[hybrid DFT (HSE06)] NpS (space group #225), (001) plane strained biaxially by +2.4% (remark: doubtful: the cells may be in different spin or electronic states, so their differences needn't come from the stated change): volume = 23 Å³ per atom
[hybrid DFT (HSE06)] Cs₂InF₅ (space group #123), (001) plane strained biaxially by +1.5%: volume = 25 Å³ per atom